First-principles data

PdTe (No. 131) was studied in rev-vdW-DF2, where its density of states within about 0.2 eV of the Fermi energy equals 0.267 states/eV per atom and its mean Fermi speed equals 4.561 10⁵ m/s. ScTiSnN (No. 164) was studied in HSE12+SOC, where its density of states within about 0.2 eV of the Fermi energy equals 0.301 states/eV per atom. TiNiAg (I4mm) was studied in r²SCAN+SOC, where its density of states within about 0.2 eV of the Fermi energy equals 0.388 states/eV per atom. Within PBEsol, LuHg (Pm-3m) (on the lattice of LiHg) is found to have a density of states within about 0.2 eV of the Fermi energy of 0.910 states/eV per atom and a mean Fermi speed of 4.359 10⁵ m/s.